Calculated properties

Ti4Nb3Al9 (P4/mmm, no. 123), neutral Nb monovacancy (site 2 of 2), 32-atom host supercell, chemical potentials taken from the elemental phases by DFT-r2SCAN -> defect formation enthalpy ΔHf 1.97 eV
calcite-type FeBO3, neutral O self-interstitial, 40-atom host supercell, chemical potentials taken from the elemental phases by DFT-PBE (remark: doubtful: it includes the strain energy of another functional's geometry) -> defect formation enthalpy ΔHf 3.19 eV
ScGe2SbTe5 (P3m1, no. 156), neutral H interstitial defect, 36-atom host supercell, chemical potentials taken from the elemental phases by DFT (LDA) (remark: doubtful: it includes the strain energy of another functional's geometry) -> defect formation enthalpy ΔHf 0.85 eV
Pb3HgSeTe3 (Amm2, no. 38), neutral Pb-on-Se antisite, 32-atom host supercell, chemical potentials taken from the elemental phases by DFT-r2SCAN -> defect formation enthalpy ΔHf 2.06 eV
In4PAs2Sb (P3m1, no. 156), neutral As-on-Sb antisite, 32-atom host supercell, chemical potentials taken from the elemental phases by DFT-r2SCAN -> defect formation enthalpy ΔHf -0.46 eV
YSc2AlN4 (R3m, no. 160), neutral Al monovacancy, 32-atom host supercell, chemical potentials taken from the elemental phases by SevenNet-0+D3(BJ) (machine-learned potential) -> defect formation enthalpy ΔHf 7.57 eV
Al4N3P (P3m1), neutral Al vacancy (site 4 of 4), 32-atom cell, from the pure elements by SCAN (remark: doubtful: it includes the strain energy of another functional's geometry) -> defect formation enthalpy ΔHf 4.25 eV
NaLiTa2O4 (P-3m1, no. 164), neutral Na-on-Li antisite, 32-atom supercell at -0.8% equibiaxial strain parallel to (0001), pure elements as reservoirs by PET-OMat-S (machine-learned potential) -> defect formation enthalpy ΔHf 1.04 eV
GaSb (I-4m2), neutral Sb-on-Ga antisite, 32-atom cell, Ga-rich by SevenNet-0 (machine-learned potential) -> defect formation enthalpy ΔHf 0.08 eV
NiO (R-3m), neutral Ni vacancy, 28-atom cell, Ni-rich by DFT-r2SCAN (remark: doubtful: it includes the strain energy of another functional's geometry) -> defect formation enthalpy ΔHf 2.18 eV
ScNbInC (P63mc, no. 186), neutral Nb monovacancy, 32-atom host supercell, chemical potentials taken from the elemental phases by DFT-r2SCAN -> defect formation enthalpy ΔHf 5.01 eV
InGa2Al3N6 (Pm, no. 6), neutral Al monovacancy (site 2 of 3), 24-atom host supercell, chemical potentials taken from the elemental phases by MACE-MPA-0+D3(BJ) (machine-learned potential) -> defect formation enthalpy ΔHf 9.26 eV
alpha-SnO (P4/nmm, no. 129), neutral H interstitial defect, 32-atom supercell at -0.75% equibiaxial strain parallel to (001), O-rich growth conditions by DFT (LDA) (remark: doubtful: it includes the strain energy of another functional's geometry) -> defect formation enthalpy ΔHf 0.93 eV
CaNi2P2 (I4/mmm), neutral Ni vacancy, 25-atom cell, from the pure elements by DFT-PBEsol -> defect formation enthalpy ΔHf 1.16 eV
GaP (R-3m, no. 166), neutral Ga self-interstitial, 28-site supercell, μ_Ga at the Ga-rich limit by SCAN (remark: doubtful: it includes the strain energy of another functional's geometry) -> defect formation enthalpy ΔHf 2.97 eV
AgCuAl3 (P3m1), neutral Al vacancy (12-fold site), 30-atom cell, from the pure elements by DFT (LDA) (remark: doubtful: it includes the strain energy of another functional's geometry) -> defect formation enthalpy ΔHf 0.51 eV